{"formula": "bixbyite O3Y2", "case": "Ge_Y, 6-fold O-coordinated Y site, mean distance 2.28 Å, total magnetic moment 0 μB for q = +1 and 1 μB for q = 0", "xc": "HSE", "remark": "one charge is never the lowest (negative U)", "configuration coordinate displacement ΔQ for the +1/0 transition [amu^½ Å]": 4.85, "maximum ionic displacement between the +1 and 0 charge states [Å]": 0.87}
{"formula": "Ta3N5 with an amorphous structure", "case": "reaction Ta-N + H2 → Ta-H + H-N of one molecule with one Ta-N bond, at one representative 2.15 Å Ta–N bond, attacked Ta coordinated by 6 N, leaving N by 4 Ta at 77°, 103° and 163° to that bond", "xc": "PBE0-D3(BJ) on r2SCAN+rVV10 geometries", "remark": "a learned potential made the glass", "calculated Eg (Γ point, unreacted cell without the molecule) [eV]": 3.08, "calculated Γ-point band gap of the supercell in the pre-reaction complex [eV]": 3.04}
{"formula": "theta-Al2O3", "sg": "C2/m", "case": "Mg on Al's site next to Si on Al's site, charge -1, spin 1/2, on the Al site with 4 O at a mean 1.77 Å and the Al site with 6 O at a mean 1.93 Å, about C1 symmetry, nucleus: O with 1 Si at 1.71 Å and 2 Al at 1.87 to 1.90 Å, 1.71 Å from the atom with the most spin", "xc": "r2SCAN on HSE06 geometries", "remark": "this charge is never the stable one", "e²qQ/h for ¹⁷O [MHz]": 3.51, "Voronoi atomic spin population ρ [electrons]": 0.076}
{"formula": "AlN", "sg": "F-43m, No. 216", "case": "Sb substituting for Al at an intrinsic stacking fault (ISF) on (111), charge state 0", "xc": "PBEsol on rescaled r2SCAN geometries (VASP)", "remark": "not checked against measurements", "segregation energy at the site closest to the fault plane (negative = bound) [eV]": 0.358, "segregation energy at the lowest-energy site near the fault (negative = bound) [eV]": 0.022}
{"formula": "SiTi", "sg": "Pnma, No. 62", "case": "(B_i–Vac_Ti) defect complex", "xc": "r²SCAN", "remark": "not checked against measurements; a lower pair with a displaced host atom isn't counted; only metastable, as the same atoms are lower as a pair", "relative formation energy of B (most stable site = 0) under extreme Ti-rich conditions, at which a native defect forms at no energy cost [eV]": 6.09, "relative formation energy of B (most stable site = 0) under extreme Si-rich conditions, at which a native defect forms at no energy cost [eV]": 0.00, "formation energy relative to the most stable B site, at the midpoint of the chemical potential range [eV]": 2.58}
{"formula": "bare MgO(100)", "case": "ordered monolayer of the thiol C8H18S (R-SH → RS* + H*, R = octyl, H* on a surface anion)", "xc": "optB88-vdW on rev-vdW-DF2 geometries", "remark": "not checked against measurements; a small difference, which magnifies errors; at one density or more, protons moved, so the layer isn't quite the equation's product", "differential reaction energy per molecule from 3.25 to 3.79 molecules/nm² (negative = favorable) [eV]": -1.3, "differential reaction energy per molecule from 3.79 to 4.55 molecules/nm² (negative = favorable) [eV]": -1.9}
{"formula": "amorphous 2:1:3 indium-gallium-zinc oxide", "case": "Zn atom (bonded to 4 O; 3.60 Å from the defect) at an O vacancy (charge +2; the missing O was bonded to 1 Ga and 3 Zn; nearest metals Zn at 2.2 Å, Ga at 2.2 Å, Zn at 2.2 Å, Zn at 2.6 Å and Ga at 3.2 Å)", "xc": "r²SCAN", "remark": "not checked against measurements; a learned potential made the glass; includes a lasting rearrangement of the glass; without the cell's charged background, about 0.2 eV higher per unit of positive charge; with the core hole its sign may differ", "Zn 1s binding energy shift in the initial-state approximation, relative to the Zn mean in the pristine film [eV]": -0.10, "ΔEB(Zn 1s, initial state) with respect to the same site in the defect-free cell [eV]": 0.03}
{"formula": "unsupported (011) nanosheet comprising 8 cationic layers of antipolar Pbca-ZrO2", "case": "indexed in a 10.1 × 5.3 × 5.1 Å basis, double-sided H2O adsorption, 6 per side per 74 Å² cell", "xc": "r2SCAN+rVV10", "remark": "not checked against measurements; some molecules are loosely bound and turn easily; sensitive to the arrangement of H", "change in ionization potential relative to the bare film (from the bulk VBM, averaged over both surfaces) [eV]": -0.63}
{"formula": "Co(0001) with no preadsorbed species", "case": "band of the C-H stretch of CH bonded to two C and two Co (one mode per cell) at the reacting site after the step aniline → NHPh* + H* (aniline dissociates at a bond to H), simulation cell of 0.8 nm²", "xc": "rev-vdW-DF2", "remark": "the product may have lower forms", "average bond length for the stretching mode [Å]": 1.109}
{"formula": "reaction Ni(EtCp)2* → Ni(EtCp)* + (EtCp)* on Al/Ni-terminated NiAl(110) precovered with 11.0 H per nm²", "case": "A = 1.64 nm²", "xc": "rev-vdW-DF2", "remark": "this method missed its lab check on clean surfaces' barriers; the clean surface's value is doubtful", "coverage-induced shift of the transition-state energy from its clean-surface value, both relative to the gas phase [eV]": 0.01}
{"formula": "dissociation of adsorbed CH3CH(CH3)NH2 into adsorbed CH3CH(CH3)NH and H on Ni/Si-terminated NiSi(010) (b < a < c setting)", "xc": "r2SCAN+rVV10//rev-vdW-DF2", "remark": "not checked against measurements", "reaction energy at infinite separation of the adsorbed species [eV]": -0.39}
{"formula": "amorphous 1:3:2 indium-gallium-zinc oxide", "case": "Ga atom (bonded to 4 O; 3.85 Å from the defect) at interstitial H (charge +1; as a hydroxyl; nearest metals Zn at 2.4 Å, In at 2.5 Å, Zn at 2.6 Å, Ga at 2.8 Å and Zn at 3.5 Å)", "xc": "r²SCAN", "remark": "not checked against measurements; a learned potential made the glass; without the cell's charged background, about 0.2 eV higher per unit of positive charge; with the core hole its sign may differ", "Ga 1s binding energy shift in the initial-state approximation, relative to the Ga mean in the pristine film [eV]": 0.12, "ΔEB(Ga 1s, initial state) with respect to the same site in the defect-free cell [eV]": 0.07}
{"formula": "InSb (F-43m) with Se on 6.25% of the Sb sites (9.0×10²⁰ cm⁻³)", "case": "periodic array of neutral dopants, at the undoped r2SCAN+rVV10 lattice, no spin-orbit coupling", "xc": "HSE06 on r2SCAN geometries", "remark": "this method missed its lab check; the sampled k-points may miss some valleys", "electron conductivity effective mass [mₑ]": 0.213, "bare plasma frequency ωp [eV]": 2.41}
{"formula": "a-InGaZnO4 at a low density of 4.75 g/cm³", "case": "Zn atom (neighbours O at 1.96, 2.00, 2.01 and 2.02 Å; nearest metal Zn at 2.87 Å; 3.45 Å from the defect) at an O vacancy holding one H (charge 0; as H on metal; the missing O was bonded to 2 In and 1 Zn; nearest metals In at 2.1 Å, Zn at 2.5 Å, In at 2.5 Å, Zn at 2.6 Å and Zn at 3.7 Å)", "xc": "LAK on r2SCAN geometries", "remark": "not checked against measurements; a learned potential made the glass; the isotropic part lacks core polarization; this form is never the stable one in HSE06", "A_iso(⁶⁷Zn) [MHz]": 9.4, "⁶⁷Zn hyperfine principal value (smallest in magnitude) [MHz]": 8.7, "principal value of A(⁶⁷Zn) with the second-largest magnitude [MHz]": 8.8, "largest-magnitude ⁶⁷Zn A-tensor principal component [MHz]": 10.7}
{"formula": "N2H4* on p-cymene-precovered Ru(10-15) (0.6 cymene/nm²)", "case": "1.69 nm² cell, cymene: p-cymene", "xc": "rev-vdW-DF2", "remark": "the search may have missed a lower arrangement of the layer", "shortest adsorbate-to-substrate N–Ru bond distance [Å]": 2.19, "max. N-H bond length (adsorbate) [Å]": 1.05, "N–N bond length in the adsorbate [Å]": 1.47}
{"formula": "gas-phase protolysis Ni(CH2CHCH2)Cp + PH3 → Ni(CH2CHCH2)(PH2) + CpH", "xc": "transition-state theory with Eckart tunneling on ωB97M-V//ωB97X-D3(BJ)", "remark": "this method missed its lab check on rates", "log10(k∞/k_coll) at 100 °C": -19.4, "log10(k∞/k_coll) at 200 °C": -16.3, "log10(k∞/k_coll) at 300 °C": -14.2, "log10(k∞/k_coll) at 400 °C": -12.7}
{"formula": "entrance-channel complex of the gas-phase Ta(CH3)3Cl2 + H → Ta(CH2)(CH3)2Cl2 + H2 abstraction", "case": "multiplicity = 2", "xc": "ωB97M-V//ωB97X-D3(BJ)", "remark": "not checked against measurements", "298 K enthalpy referenced to the isolated reactants [kJ mol⁻¹]": 1.3}
{"formula": "Ru impurity at the bcc W Σ5 (310)[001] symmetric tilt GB", "case": "substitutional at W site, 6.3 solute atoms/nm²", "xc": "r²SCAN", "remark": "the solute changed the boundary's structure", "smallest distance between an ruthenium atom and any tungsten atom [Å]": 2.48, "closest Ru-Ru approach [Å]": 3.17, "Q_Bader of solute Ru [e]": -0.71, "expansion normal to the boundary relative to the clean boundary [Å]": -0.11}
{"formula": "a-GaZnO (Ga:Zn = 1:5)", "case": "O atom (neighbours Ga at 1.98 Å (which has 4 O), Zn at 1.99 Å (4 O), Zn at 2.01 Å (4 O), Zn at 2.01 Å (4 O); 2.51 Å from the defect) at interstitial H (charge -1; as H on metal; nearest metals Zn at 1.7 Å, Ga at 1.8 Å, Zn at 2.2 Å, Zn at 3.0 Å and Zn at 3.1 Å)", "xc": "HSE06 ΔSCF on r2SCAN geometries", "remark": "not checked against measurements; a learned potential made the glass; usually not the lowest form at this charge; without the cell's charged background, about 0.2 eV higher per unit of positive charge", "O 1s BE shift vs. mean O BE of the defect-free film [eV]": 0.13}
{"formula": "Cu", "sg": "Fm-3m, No. 225", "case": "atomic silicon adsorbed on the (111) surface, non-reconstructed (332) vicinal, 11.7 Å terraces separated by close-packed type-B steps with triangular microfacets, Si at 7.6 Å intervals along the step, each binding 1 step-bottom, 2 step-edge and 2 terrace Cu", "xc": "GGA-PBEsol", "vertical distance above the unrelaxed step edge [Å]": -0.25, "lateral distance from the unrelaxed step edge (positive towards the lower terrace) [Å]": 1.97, "closest Si-Cu contact [Å]": 2.33}
{"formula": "additional phosphorus atom in the amorphous Ti35Al15N50 matrix", "case": "initial guess: largest voids, structure relaxed, mean across sites", "xc": "r²SCAN", "remark": "a learned potential made the glass", "QB(P) at the TS of the lowest-Ea hop [e]": -0.97, "P Bader volume in the transition state for the lowest-barrier migration hop [Å^3]": 22.4, "local moment on the P atom at the top of the lowest migration barrier [μB]": 0, "shortest interatomic distance to P at the saddle point of the minimum-barrier jump [Å]": 2.08}
{"formula": "amorphous In-Ga-Zn oxide (In:Ga:Zn = 10:1:1)", "case": "O atom (bonded to 3 In; 3.18 Å from the defect) at interstitial H (charge +1; as a hydroxyl; nearest metals Zn at 2.5 Å, In at 2.7 Å, In at 2.8 Å, In at 2.8 Å and In at 3.4 Å)", "xc": "LAK on r2SCAN geometries", "remark": "such values missed their lab check; a learned potential made the glass", "nuclear quadrupole coupling constant C_Q of ¹⁷O [MHz]": 4.23}
{"formula": "an N vacancy with added F near the interface of Si3N4 on Si(001)", "case": "0.3 Å into the amorphous Si3N4 from interface 1", "xc": "HSE", "remark": "one site in one model; the carrier is trapped on other atoms nearby; the defect moves or rebonds away from this site; includes a wider rearrangement of the stack; its depth differs with its charge; not checked against measurements", "binding energy of F relative to a free F atom (positive if bound), charge state 0 before and after binding [eV]": 6.67}
{"formula": "product complex of the gas-phase silylation Co(acac)2 + SiH2Cl2 → Co(SiHCl2)(acac) + Hacac", "case": "quartet; Hacac: acetylacetone (enol), acac: acetylacetonate", "xc": "PBE0-D3(BJ)//ωB97X-D3(BJ)", "remark": "not checked against measurements", "298 K enthalpy referenced to the isolated reactants [kJ mol⁻¹]": 47.8}
{"formula": "cubic In2O3", "case": "As_O", "xc": "r2SCAN with HSE06 band edges", "remark": "the carriers may be the host's own; a charge may not be stable; a further charge may be stable; this method missed its lab check", "upper limit of the stable charge-state range [e]": 7}
{"formula": "pristine (010) surface of β-Ga2O3", "case": "ordered monolayer of C6H6O (R-OH → RO* + H*, R = phenyl, H* on a surface anion)", "xc": "BEEF-vdW on rev-vdW-DF2 geometries", "remark": "not checked against measurements; the uncoated surface has a lower, rebuilt form; a small difference, which magnifies errors", "differential reaction energy per molecule from 2.91 to 4.37 molecules/nm² (negative = favorable) [eV]": -1.4}
{"formula": "transition state of the gas-phase ligand exchange SiBr4 + Al(N(CH3)2)3 → SiBr3N(CH3)2 + Al(N(CH3)2)2Br", "case": "on the singlet potential energy surface", "xc": "ωB97X-D3(BJ)", "Si-Br distance (breaking bond) [Å]": 2.23, "Si–Br Mayer BO (bond being broken)": 1.06, "Al-N distance (breaking bond) [Å]": 1.84, "Al–N Mayer BO (bond being broken)": 0.89, "length of the forming Si–N bond [Å]": 2.89, "MBO(Si···N) for the bond being formed": 0.15}
{"formula": "additional lanthanum atom in the amorphous Nb2O5 matrix", "case": "+3 charge state, Fermi level at the middle of the gap, averaged over supercells using the most stable site in each", "xc": "PBEsol on r2SCAN geometries", "remark": "not checked against measurements; a learned potential made the glass; the glass settled further in some cells", "solution energy with respect to elemental bulk La [eV]": -8.19, "solution energy relative to a free La atom [eV]": -12.93}
{"formula": "substitutional Sb on the S site in freestanding 1T-PtS2 monolayer", "xc": "r2SCAN+rVV10", "remark": "such values missed their lab check", "donor level (0/+) above Ev [eV]": 0.12, "donor ionization energy (0/+) [eV]": 1.94, "charge-state transition energy E(+1/0) on the absolute vacuum scale [eV]": -6.56, "acceptor ionization energy (−/0) [eV]": 1.04, "acceptor level (−/0) below Ec [eV]": 1.03, "charge-state transition energy E(0/-1) on the absolute vacuum scale [eV]": -5.64}
{"formula": "single Mg adatom at a densely packed step edge of Au(100)", "xc": "transition-state theory on RPBE with r2SCAN+rVV10's prefactor", "remark": "the same calculation in r2SCAN+rVV10 missed its lab check on barriers", "single-path rate of adatom descent at the step via the hopping mechanism at 25 °C [s⁻¹]": 0.26, "single-path rate of adatom descent at the step via the hopping mechanism at 100 °C [s⁻¹]": 130, "single-path rate of adatom descent at the step via the hopping mechanism at 250 °C [s⁻¹]": 150000, "single-path rate of adatom descent at the step via the hopping mechanism at 400 °C [s⁻¹]": 7.7e+06}
{"formula": "1T-HfS2", "sg": "P-3m1", "case": "I on S's site, in the growth that favours it most, with chemical potentials relative to the elements of -1.06 eV for I and -1.85 eV for S", "xc": "r2SCAN+rVV10 with HSE06 band edges + a hydrogenic model with r2SCAN's band mass", "remark": "not converged with the cell's size; not checked against measurements", "formation energy in the 0 charge state with the Fermi level at the valence band maximum [eV]": 0.78}
{"formula": "BiSbTe3", "sg": "P2/m", "case": "Mg on Sb's site, an ordered alloy", "xc": "r2SCAN+rVV10 with HSE06 band edges + a hydrogenic model with r2SCAN's band mass", "remark": "an unsure finite-size correction; spin-orbit coupling matters here, and is left out; this method missed its lab check", "acceptor ionization energy (−/0) [eV]": 0.00, "acceptor level (−/0) below Ec [eV]": 0.60}